First-principles data

Mo3Si [Pm-3n, cubic], Y-for-Si substitution | RPBE on r²SCAN geometries (remark: not checked against measurements) | solution energy of Y relative to bulk Y and bulk Si 4.28 eV
Si3N4/Si(001), Si atom (bonded to 1 H at 1.56 Å and 3 Si at 2.30 to 2.37 Å; bonded to the added H; 2.7 Å into the Si from the interface) at interstitial H (charge +1; 2.2 Å into the Si from the interface) in a stack | PBEsol ΔSCF on HSE06 geometries (remark: atoms' shifts narrowly missed their lab check; one small model of the interface; the frozen core made Si's shifts 12% too large in test molecules) | defect-induced shift in the Si 2p binding energy of the same atom 0.87 eV | initial-state contribution to the Si 2p core-level shift relative to the same atom without the defect 0.79 eV | core-hole screening contribution to the Si 2p shift with respect to the same atom in the absence of the defect 0.08 eV
EtSH adsorbed on AlN(10-10), with one OH on each top Al and one H on each top N, coverage 1.08 per nm², intact | ωB97M-V//r²SCAN+rVV10 (remark: not checked against measurements; the surface is metastable, as it has a lower form) | adsorption energy E_ads (negative = exothermic) -0.43 eV
Si0.5Ge0.5(100)-(2×1), with one H on each dimer atom, etch step (*Ge)(*Si)(*SiH)GeH + H2O(g) → (*Si)(*SiH)GeH(OH) + *GeH (H2O breaking the Ge-Ge back bond), at the Ge that starts bonded to H at 1.54, Si at 2.40, Si at 2.46 and Ge at 2.44 Å, whose 2.44 Å bond breaks, 1.22 nm² cell | RPBE//r²SCAN+rVV10 (remark: r2SCAN+rVV10 missed its lab check on barriers; one random arrangement of the alloy) | reaction barrier measured from the adsorbed initial state 1.81 eV | barrier height relative to the separated reactants 1.88 eV | Ea,rev 0.68 eV | effective barrier (largest energy rise from an earlier to a later state along the pathway) 1.88 eV
the aqueous cleavage of the Si-N bond of Si(OH)2F-NHSiH3 (a cluster model of silicon nitride) by HF with H3PO4, 3 further explicit waters, etchant at 1 mol/L, its parts already together, associative path | PBE0-D3(BJ)/SMD//B3LYP-D4 (remark: this method missed its lab check; the change with temperature is unreliable; ωB97M-V's Si-N barriers are far below those from measured etch rates) | per-bond log10 TST rate (rate in s⁻¹) for 1 M preassociated etchant at T = 80 °C 3.8 | per-bond log10 TST rate (rate in s⁻¹) for 1 M preassociated etchant at T = 160 °C 3.3
bare anatase TiO2(101), surface O atom (bonded to 2 Ti, and to Si of the adsorbate; 0.3 Å above the adsorbate-free surface's top heavy atom) beside reacted SiCl4 (split into Cl3Si (on O and Ti) and Cl (on Ti)), coverage 0.86 per nm² | r²SCAN on r²SCAN+rVV10 geometries (remark: other products may be lower) | ground-state Bader charge of O -1.48 e | Bader charge on O in the core-hole state, including the charge of the hole -0.88 e
the gas-phase reaction MoCl5(PH3) → MoCl5 + PH3 | a collision-limit estimate on r²SCAN-D4//PBE0-D3(BJ) (remark: not checked against measurements) | upper limit of log10 k∞ (k∞ in s⁻¹) at 200 °C 11.4 | upper limit of log10 k∞ (k∞ in s⁻¹) at 300 °C 12.5
one additional S atom incorporated in an amorphous Ti35Si22N43 matrix, in one cell, at the most stable site, with nearby atoms Ti 2.44, Ti 2.48, Ti 2.51, Ti 2.56, N 2.72, Ti 2.77 Å away | r²SCAN (remark: a most stable site has a host atom moved to another place, and a lower one may have been missed; a learned potential made the glass) | atoms-in-molecules (AIM) net charge on the S atom -1.22 e | estimated partial volume per S atom 14.8 Å3 | Δμ_cell from adding S 2.52 μ_B | maximum atomic displacement in the host (occurring for Ti) 2.07 Å
amorphous oxide of In and Zn in the atomic ratio 2:1, Zn atom (bonded to 4 O; 3.76 Å from the defect) at an O vacancy with one H 2.5 Å away (charge -1; as H on metal; the missing O was bonded to 4 In; the metals nearest to the vacant site are In at 1.6 Å, In at 1.9 Å, In at 2.4 Å, In at 2.6 Å and Zn at 3.6 Å) | HSE06 on r²SCAN geometries (remark: such values missed their lab check; a learned potential made the glass; it may ionize in a larger cell; metals trap two of the electrons, and in HSE06 such forms are almost never as stable as charge +1) | ⁶⁷Zn C_Q 24.8 MHz
rhodium (111) surface, bare before adsorption, with 12.1 × 10¹⁴ O atoms/cm² adsorbed, 0.75 nm² cell | rev-vdW-DF2//r²SCAN+rVV10 (remark: a rebuilt layer, which a real surface needn't reach; r2SCAN+rVV10 missed its lab check on level shifts; r2SCAN+rVV10's magnetism here may be an artefact) | work function 6.52 eV | ΔΦ relative to the unmodified surface 1.08 eV
Si(111), with one OH on each top Si atom, after replacing 5.2 OH per nm² by Cl, 1.15 nm² cell | rev-vdW-DF2//r²SCAN+rVV10 (remark: r2SCAN+rVV10 missed its lab check on level shifts) | vacuum potential energy step change from the unmodified surface, relative to the deep-slab potential 1.03 eV
monoclinic HfO2, S–C defect pair (S_O–C_O), charge -1, spin 1/2, on the O site with 4 Hf at a mean 2.20 Å and the O site with 3 Hf at a mean 2.08 Å, about C1 symmetry, nucleus: S with 4 Hf at 2.37 to 3.02 Å, 1 C at 2.39 Å and 1 O at 2.70 Å, part of the defect, 2.39 Å from the atom with the most spin | HSE (remark: this charge is never the stable one; the sign means little, as η is near 1) | CQ(³³S) 12.1 MHz | η 0.98
V on Si's site with added H near the interface of nitrided SiO2 on the polar faces of 4H-SiC, 3.1 Å into the 4H-SiC from interface 1, the Si face, (0001), of 4H-SiC against nitrided SiO2 | HSE (remark: one site in one model; this method missed its lab check) | isotropic V-51 hyperfine coupling constant of the atom with the largest spin density, charge state +1 -183.3 MHz
the gas-phase insertion SiCl4 + SiHCl → SiHCl2SiCl3 | ωB97X-D3(BJ) | internuclear separation of the reacting Si–Cl bond in the first reactant 2.02 Å | Mayer bond index for the Si-Cl bond that reacts in the first reactant 1.25 | atomic charge of Si in the first reactant from Hirshfeld population analysis 0.34 e
the sublimation 1/2 Hf2(C7H17N2O)2(OEt)6(s) → HfC13H32N2O4(g) (C7H17N2O has SMILES CN(C)CC([O-])CN(C)C), molecular crystal, space group P-1, 2 formula units per primitive cell, hypothetical packing copied from the Ti analogue, an ordered model of a disordered crystal | PBE0-D4//rev-vdW-DF2 (remark: the same calculation in rev-vdW-DF2 missed its lab check on differences between like compounds) | static-lattice sublimation energy 159.5 kJ/mol | Δ_subH at 298 K (approximated by static Δ_subE − 2RT) 154.5 kJ/mol
gas-phase reaction MoH2Cp2 + HOSiH2OSiH2OH → MoH(OSiH2OSiH2OH)Cp2 + H2, path: direct proton transfer from the second OH; second reactant: a molecular model of a pair of neighbouring silanols; surface modeled: silica | PW6B95-D3(BJ)//ωB97X-D3(BJ) (remark: not checked against measurements) | enthalpy of activation at 298 K (singlet pathway, from separated reactants) 141.7 kJ/mol
SiH3Cl* → SiH3* + Cl* step on Si-terminated t-MoSi2(112) at a CO precoverage of 9.7 nm⁻², 1.24 nm² cell | harmonic transition-state theory on optB88-vdW//rev-vdW-DF2 (remark: the same calculation in rev-vdW-DF2 missed its lab check on clean surfaces' barriers; the surface itself rearranges; the layer rearranges into a lower form than its reference; an adsorbed state may be short-lived; the layer has a lower arrangement that the search missed; counts from the reactant's rearranged layer; the top may be too high, as its layer is in a higher form than the reactant's; may include a further rebuilding of the surface; only an estimate, as no saddle converged) | log10 of the forward rate coefficient in s⁻¹ at 200 °C -10.5 | log10 of the forward rate coefficient in s⁻¹ at 300 °C -6.7 | log10 of the forward rate coefficient in s⁻¹ at 400 °C -4.1
amorphous indium gallium zinc oxide with an atomic ratio of In:Ga:Zn = 2:1:3, Zn atom (bonded to 4 O; 3.57 Å from the defect) at an O vacancy (charge +2; the missing O was bonded to 2 In and 2 Zn; nearest metals Zn at 2.1 Å, In at 2.3 Å, In at 2.3 Å, Zn at 2.4 Å and Zn at 3.5 Å) | r²SCAN (remark: such values missed their lab check; a learned potential made the glass) | ⁶⁷Zn C_Q 10.9 MHz | quadrupole asymmetry parameter η 0.59
hydrogen impurity at the Σ5 (210)[001] symmetric tilt boundary in fcc aluminum, interstitial, 2.8 solute atoms per nm² | PBEsol + Landauer transport (remark: the same calculation in r2SCAN missed its lab check on pure metals' clean boundaries; may not be converged) | additional specific resistance due to the solute 0.037 fΩ m² | specific resistance 0.423 fΩ m² | average reflection probability R 38.7 % | G/A (Landauer) 0.9151 ×10¹⁵ S/m²
anatase-type TiO2 doped with 1 Ti-site Bi and 1 O-site F per 16 formula units, lowest arrangement found, stress-free, space group Pm, the ideal anatase cell's axes a ≤ b | GGA-PBEsol (remark: not checked against measurements; functionals give different space groups; the cell is polar, so this may be a frozen ferroelectric's response; includes local shifts around the defects) | ionic polarization calculated from formal charges 2.0 μC cm⁻²
scission of CHCHC* into CHC* and CH* on Al-terminated ZrAl3 (110) in the D0₂₃ (ZrAl3-type) structure | rev-vdW-DF2 (remark: not checked against measurements) | energy change of the surface reaction, each species adsorbed on its own 0.54 eV
gaseous Rh(CO)3, name: tricarbonylrhodium | binary-encounter-Bethe (BEB) theory on G0W0 levels//ωB97X-D3(BJ) (remark: not checked against measurements) | maximum total electron-impact ionization cross section 15.5 Å² | energy of the electron-impact ionisation cross-section maximum 86 eV
GaN, Zn–Cd defect pair (Zn_Ga–Cd_Ga), charge 0, spin 1, about C1 symmetry, nucleus: Ga with 4 N at 1.93 to 1.95 Å, 4.8 Å from the atom with the most spin | r²SCAN on HSE06 geometries | e²qQ/h for ⁶⁹Ga 10.9 MHz | Voronoi spin population of the atom -0.003 electrons
monoclinic ZrO2, H–La defect pair (H_i–La_Zr), charge -1, spin 1/2, about C1 symmetry, nucleus: O with 3 Zr at 2.13 to 2.21 Å and 1 La at 2.43 Å, 2.2 Å from the atom with the most spin | PBEsol on HSE06 geometries (remark: this charge is never the stable one) | ¹⁷O A_iso -0.36 MHz | ¹⁷O dipolar hyperfine coupling T (A∥ = a_iso + 2T) -3.35 MHz | ¹⁷O NQCC 0.94 MHz | Voronoi spin population of the atom 0.044 electrons